First-principles data

a freestanding (201)-oriented antipolar Pbca ZrO2 thin film with a thickness of 7 cation layers (orientation given in the axes of a 10.1 × 5.3 × 5.1 Å cell, both faces clean) was studied in r²SCAN+rVV10 (remark: not checked against measurements; the k-mesh can miss a band edge), where its χ (bulk CBM, two-surface average) equals 2.00 eV.

Within HSE06 on r²SCAN+rVV10 geometries, a free-standing (110) slab of polar orthorhombic (Pca21) Hf0.5Zr0.5O2 with 8 cation layers (c is the polar axis, cation planes alternate between Hf and Zr, in-plane strain +1.5% (biaxial), nothing adsorbed) (remark: not checked against measurements; the k-mesh can miss a band edge) is found to have a χ (bulk CBM, two-surface average) of 1.16 eV.

a freestanding (100)-oriented antipolar Pbca HfO2 thin film with a thickness of 6 cation layers (indices referred to a 10.0 × 5.2 × 5.0 Å cell, 1 O adsorbed as peroxide per 26 Å² surface cell on each side) was studied in r²SCAN+rVV10 (remark: not checked against measurements; the k-mesh can miss a band edge), where its χ (bulk CBM, two-surface average) equals 3.02 eV.

a freestanding (001)-oriented film of TiO2 in the α-PbO2 structure (Pbcn, 6 cation layers thick) (orientation given in the axes of a 4.5 × 5.5 × 4.9 Å cell, both faces clean) was studied in HSE06 on r²SCAN+rVV10 geometries (remark: not checked against measurements; the k-mesh can miss a band edge), where its χ (bulk CBM, two-surface average) equals 3.94 eV.

an unsupported 6-cation-layer slab model of the rutile (P42/mnm) SnO2 (101) surface (without adsorbed species) was studied in one-shot HSE06 on r²SCAN+rVV10 orbitals and geometries (remark: not checked against measurements; a one-shot gap may be too wide; the k-mesh can miss a band edge), where its χ (bulk CBM, two-surface average) equals 5.80 eV.

an unsupported w-AlN(10-10) film (P6_3mc, 4 cation layers) (without adsorbed species) was studied in HSE06 on r²SCAN+rVV10 geometries (remark: not checked against measurements; the k-mesh can miss a band edge), where its χ (bulk CBM, two-surface average) equals 1.08 eV.